crystal	symmetry	system	theory	remark	result
rock-salt silver(I) chloride(001) slab	Fm-3m, no. 225	film 13.6 angstroms in thickness	DFT-r2SCAN	doubtful: it includes the strain energy of another functional's geometry	surface energy σ 0.2 J/m²
Ag1 C2 Li1 Mg1 O6	P1, no. 1	-	DFT (LDA)	doubtful: it includes the strain energy of another functional's geometry	mixing enthalpy with respect to R-3 Ag2MgC2O6 and R-3 Li2MgC2O6 23.41 meV per atom
Ru1 Zr1	-	thin (110)-oriented layer, about 11 Å thick, with molybdenum in place of the outermost ruthenium	DFT-PBEsol	-	density of states within about 0.2 eV of the Fermi energy 0.911 states/eV per atom
Al2 Ru1(110) slab	I4/mmm, no. 139	film 17.7 angstroms in thickness	SCAN	doubtful: it includes the strain energy of another functional's geometry	surface energy σ 2.1 J/m²
Al2 Ga1 N3	P3m1, no. 156	-	DFT-PBEsol	-	atomic volume 11 Å^3/atom
Ga4 N3 P1	P3m1, no. 156	neutral missing Ga atom (v_Ga) (site 2 of 4), 32-atom supercell	DFT-PBE	-	density of states within about 0.4 eV of the Fermi energy 0.102 states/eV per atom
Cs1 O8 P2 Sb1	P-3, no. 147	neutral missing P atom (v_P), 36-atom supercell	DFT-r2SCAN	-	calculated largest E_g near the Fermi energy 1.760 eV; calculated highest occupied to lowest unoccupied eigenvalue gap 1.760 eV
O6 Sn5 Zn1	Pm, no. 6	freestanding sheet, 1L nanosheet	r2SCAN+D3(BJ)	-	formation enthalpy -1.3 eV per atom
TiSn2Se6	R-3	neutral Sn-on-Se antisite, 36-atom cell	PBE+D3(BJ)	-	density of states within about 0.4 eV of the Fermi energy 0.343 states/eV per atom
β-gallium monosulfide	-	freestanding sheet, 4-layer	PBE+D3(BJ)	-	cleaving energy 0.3 J/m²
α-quartz GeO2	P3121	(0001) surface, 7.7 Å film	DFT-PBE	-	surface energy σ 0.8 J/m²
Hf1 Ti3	P4/mmm, no. 123	Ta on the Hf site (Ta_Hf), 1-in-8 replacement	PET-OMat-S (machine-learned potential)	-	substitution energy 0.1 eV